Simulation summary

We ran DFT (LDA) on tetragonal intermetallic Y2ZnAl [P4/mmm, tetragonal] and found that its volume per atom is 21.5 Å³ per atom.
When Zr2CN4 [P-3m1] is calculated with r2SCANh+SOC, the volume per atom is 12.5 Å³ per atom.